First-principles data

Compound & System & Functional & Remark & Energy barrier for the surface reaction from the adsorbed initial state [eV] & Transition-state energy relative to the gas-phase reactant [eV] \\
\hline
reaction Ru(EtCp)2* → Ru(EtCp)* + (EtCp)* on Ru(0001) precovered with 1.3 (EtCp) per nm² & surface cell area 1.59 nm² & optB88-vdW//rev-vdW-DF2 & the same calculation in rev-vdW-DF2 missed its lab check on clean surfaces' barriers; DFT didn't follow the whole path & 1.49 & 0.22 \\